Calculations on As1 Br1 Zn2 in #122 with r²SCAN+rVV10 yield a bulk modulus of 45 GPa.
With r²SCAN+rVV10, we obtain for F28 H8 K10 Li1 N2 Rh1 Zn6 in #1 a bulk modulus of 59 GPa.
With r²SCAN+rVV10, we obtain for CsAlTe2 in C2/c a bulk modulus of 22 GPa.
Calculations on Ba1 Ni1 P2 in #51 with r²SCAN yield a bulk modulus of 44 GPa.
Calculations on Pt1 Sn1 Te1 in #29 with r²SCAN+rVV10 yield a bulk modulus of 112 GPa.
Calculations on NaScS2 in R-3m with r²SCAN+rVV10 yield a bulk modulus of 59 GPa.
With r²SCAN, we obtain for TiCrRe2 in Fm-3m a bulk modulus of 286 GPa.
Calculations on Al2 Mg1 Sc1 in #139 with r²SCAN+rVV10 yield a bulk modulus of 74 GPa.
Calculations on Cl1 H2 N1 Zn1 in #33 with r²SCAN yield a bulk modulus of 20 GPa.
With r²SCAN, we obtain for NiCuBe2 in Fm-3m a bulk modulus of 174 GPa.
With r²SCAN, we obtain for B2 C1 Nd1 Pt2 in #139 a bulk modulus of 210 GPa.
With r²SCAN+rVV10, we obtain for B2 Hg1 Se2 in #164 a bulk modulus of 46 GPa.
Calculations on ordered Mg₀.₂₅Zn₀.₇₅S in #215 with r²SCAN+rVV10 yield a bulk modulus of 75 GPa.
With r²SCAN, we obtain for ordered Na₀.₅Li₀.₅Si in #15 a bulk modulus of 25 GPa.
Calculations on NbP2 in C2/m with GGA-PBEsol yield a bulk modulus of 167 GPa.
With r²SCAN, we obtain for Al1 Mg8 O1 in #164 a bulk modulus of 51 GPa.
Calculations on B16 Fe3 Ru1 in #10 with r²SCAN yield a bulk modulus of 280 GPa.
With r²SCAN+rVV10, we obtain for ordered CdTe₀.₂₅Se₀.₂₅S₀.₅ in #121 a bulk modulus of 55 GPa.
Calculations on P3 Si1 Ti4 in #187 with GGA-PBEsol yield a bulk modulus of 143 GPa.
Calculations on Ni7 O10 Se1 in #166 with r²SCAN+U yield a bulk modulus of 154 GPa.
In experiments on SrSi2 (SrSi2 type, P4332), the bulk modulus is 50.3 GPa. Calculations on SrSi2 in P-3m1 with r²SCAN+rVV10 yield a bulk modulus of 62 GPa.
Calculations on Au1 Bi1 Mn1 O5 in #55 with r²SCAN+U yield a bulk modulus of 101 GPa.
Calculations on Ga3AlO6 in R-3 with r²SCAN yield a bulk modulus of 217 GPa.
Calculations on Na3CaFe2(PO4)3 in R-3c with r²SCAN+U yield a bulk modulus of 106 GPa.